Calculated properties

When Mg2PbSiP4 in No. 82 is calculated with MACE-MPA-0 (machine-learned potential) (remark: without LO-TO splitting), the top zone-centre optical mode is 407 cm-1.
When LuScIn4S8 in No. 12 (-1% (010) biaxial strain) is calculated with DFT (r2SCAN) (remark: without LO-TO splitting), the top zone-centre optical mode is 300 cm-1.
We ran rVV10 on Zr2Pt2Se7Te in No. 156 ([1-100] axis strained by +1.5%, remaining dimensions unchanged) (remark: without LO-TO splitting) and found that its top zone-centre optical mode is 237 cm-1.
We ran hybrid DFT (HSE06) on Ba2LaRuO6 in No. 148 (+2% axial strain in the [11-20] direction) (remark: not the ground state; without LO-TO splitting) and found that its top zone-centre optical mode is 752 cm-1.
When Be5Pt in No. 216 (shear strain of +2.25% between the [001] and [110] directions) is calculated with DFT (r2SCAN) (remark: without LO-TO splitting), the top zone-centre optical mode is 896 cm-1.
We ran DFT-PBEsol on Na3Hg2In3Te8 in No. 81 (remark: without LO-TO splitting) and found that its top zone-centre optical mode is 180 cm-1.
We ran PET-MAD-S 1.6 (machine-learned potential) on NH4At in No. 44 (remark: without LO-TO splitting) and found that its top zone-centre optical mode is 3442 cm-1.
We ran DFT-PBEsol on Tl2FBr in No. 166 (remark: without LO-TO splitting) and found that its top zone-centre optical mode is 147 cm-1.
When ZrAuAl in No. 187 is calculated with GAM (remark: without LO-TO splitting), the top zone-centre optical mode is 332 cm-1.
We ran MACE-MPA-0 (machine-learned potential) on EuMoCoP2 in I-4m2 (remark: without LO-TO splitting) and found that its top zone-centre optical mode is 380 cm-1.
When LiTlS in No. 156 is calculated with DFT-PBEsol (remark: without LO-TO splitting), the top zone-centre optical mode is 374 cm-1.
When beta-trilithium antimonide (shear strain of +1.2% between the [110] and [001] directions) is calculated with DFT (r2SCAN) (remark: without LO-TO splitting), the top zone-centre optical mode is 345 cm-1.
We ran MACE-MPA-0 (machine-learned potential) on BaSiS3 in C2/m (remark: without LO-TO splitting) and found that its top zone-centre optical mode is 553 cm-1.
We ran rVV10 on RhAlBr6 in No. 5 (remark: without LO-TO splitting) and found that its top zone-centre optical mode is 286 cm-1.
We ran DFT-PBEsol on TaNiCo4 in No. 216 (remark: without LO-TO splitting) and found that its top zone-centre optical mode is 425 cm-1.
We ran hybrid DFT (HSE06) on CuAu-type NbIr (+1.6% biaxial strain parallel to (110), zero out-of-plane strain) (remark: without LO-TO splitting) and found that its top zone-centre optical mode is 190 cm-1.
When In7PAs6 in No. 160 (under 8 GPa) is calculated with DFT-PBEsol (remark: without LO-TO splitting), the top zone-centre optical mode is 351 cm-1.
We ran DFT (r2SCAN) on Sr2AlAsO6 in No. 225 (+2% axial strain in the [111] direction) (remark: without LO-TO splitting) and found that its top zone-centre optical mode is 783 cm-1.
We ran PET-OMAD-S (machine-learned potential) on Zr2MgIn in No. 47 (remark: without LO-TO splitting) and found that its top zone-centre optical mode is 275 cm-1.
When InGaB2P4 in No. 38 is calculated with BEEF-vdW (remark: without LO-TO splitting), the top zone-centre optical mode is 650 cm-1.
When Hf5Cd in No. 123 ([100] axis strained by +2%, remaining dimensions unchanged) is calculated with SevenNet-l3i5 (machine-learned potential) (remark: without LO-TO splitting), the top zone-centre optical mode is 125 cm-1.
When CoCu5 in No. 123 (+2.25% axial strain in the [001] direction) is calculated with PET-OMat-S (machine-learned potential) (remark: without LO-TO splitting), the top zone-centre optical mode is 246 cm-1.
When Ca2AgInSe4 in I-42m is calculated with PET-OMAD-S (machine-learned potential) (remark: without LO-TO splitting), the top zone-centre optical mode is 220 cm-1.
We ran DFT-PBEsol on In3GaP2Sb2 in No. 8 (remark: without LO-TO splitting) and found that its top zone-centre optical mode is 317 cm-1.